Computed values

Compound & Space group & Case & Method & Remark & Result \\
\hline
AgCr2BiBr8 & I422 & - & r2SCAN & not the ground state & harmonic average of the effective mass of holes over crystal directions 5.041 m₀ \\
IrTaHf$_2$ & P4/mmm & on the lattice of Hf2TaNi & r2SCAN & - & lowest ω$_{opt}$(Γ) (< 0 if imaginary) 101.8 cm-1 \\